Calculated properties

| Crystal | Space group | Theory | Remark | Energy of mixing from Ti3VO8 and Hf3VO8 in the C2/m structure [meV/atom] |
|---|---|---|---|---|
| VTi2HfO8 | P-1, no. 2 | DFT-r2SCAN | doubtful: it includes the strain energy of another functional's geometry | 8.080 |